Cu₂InAlS₄ (space group I-4, tetragonal); r2SCANh; calculated band-gap energy 1.94 eV
In2Te2S (space group R3m); r2SCAN+rVV10; calculated band-gap energy 1.05 eV
AgIn₂PSe₂ (space group I-4m2, tetragonal); DD-RSH-CAM with spin-orbit coupling; calculated band-gap energy 1.04 eV
In4Sb3P (space group I-42m); hybrid DFT (HSE06); calculated band-gap energy 0.50 eV
SrPd₂Au₄ (space group I4/mmm, tetragonal); DFT (r2SCAN); calculated band-gap energy 0.00 eV
ZnMnIn₄S₈ (space group Cm, monoclinic); hybrid DFT (HSE06); calculated band-gap energy 1.65 eV
Fe₃Zn₄ (space group P6₃/m, hexagonal); DFT (r2SCAN); calculated band-gap energy 0.00 eV
Mn₁₃Fe₃ (space group Amm2, orthorhombic); DFT (r2SCAN); calculated band-gap energy 0.00 eV
Sr4MoO6 (space group R-3c); hybrid DFT (HSE06); calculated band-gap energy 1.79 eV
Tl₂SnP₂S₆ (space group P-3m1, trigonal); hybrid DFT (HSE06); calculated band-gap energy 1.04 eV
Zn(N3)2 (space group C2); hybrid DFT (HSE06); calculated band-gap energy 4.98 eV
Cs2NaNbSe4 (space group Fddd); hybrid DFT (HSE06); calculated band-gap energy 2.79 eV